Calculated properties

r2SCAN+U predicts that Mn2Al4Si5O18 [Cccm] (remark: without LO-TO splitting) has an ω$_{max}$(Γ) of 1182 cm-1.
r2SCAN predicts that triclinic Ga$_2$MnSeS$_3$ [P1, No. 1] (remark: without LO-TO splitting) has an ω$_{max}$(Γ) of 350 cm-1.